1. Cs₂VAs₂ [No. 72]: r²SCAN+rVV10 theoretical density 4.40 g cm⁻³, cohesive energy per atom 3.20 eV/atom
2. ZrCo₄P₂ [No. 136]: r2SCAN meta-GGA maximum magnetic moment on an individual atom 1.18 μB, magnetization 0.00 T, magnitude of the spin polarization at the Fermi level 0.0 %, energy advantage of parallel spin alignment over the best alternative arrangement -11 meV per magnetic atom